Within r2SCAN meta-GGA, the (001) surface of ullmannite (nickel antimony sulfide) (11.7 Å film) (remark: doubtful: it includes the strain energy of another functional's geometry) is found to have a specific surface energy of 0.46 J m-2.

Within PET-OMAD-S (machine-learned potential), the MgLi$_5$ (11$\bar{2}$0) surface (P$\bar{6}$m2, hexagonal) (9.2 Å film) is found to have a specific surface energy of 0.52 J m-2.

the tetragonal lanthanum dicarbide (110) surface (I4/mmm, tetragonal) (8.4 Å film) was studied in DFT-LDA, where its specific surface energy equals 0.76 J m-2.

the In$_3$NAs$_2$ (100) surface (Imm2, orthorhombic) (8.1 Å film) was studied in MACE-MPA-0 (machine-learned potential), where its specific surface energy equals 0.42 J m-2.

the Al$_2$Li$_3$ (10$\bar{1}$1) surface (R$\bar{3}$m, rhombohedral) (11.1 Å film) was studied in r2SCAN+D3(BJ) (remark: doubtful: it includes the strain energy of another functional's geometry), where its specific surface energy equals 1.07 J m-2.

Within revPBE, the AlMg (10$\bar{1}$0) surface (R$\bar{3}$m, rhombohedral) (14.0 Å film) (remark: doubtful: it includes the strain energy of another functional's geometry) is found to have a specific surface energy of 0.71 J m-2.

Within PET-OMat-S (machine-learned potential), the Co$_4$Fe (001) surface (C2/m, monoclinic) (10.5 Å film) is found to have a specific surface energy of 2.56 J m-2.

the Ta$_3$Zr$_2$ (0001) surface (R$\bar{3}$m, rhombohedral) (14.6 Å film) was studied in DFT (PBEsol), where its specific surface energy equals 2.01 J m-2.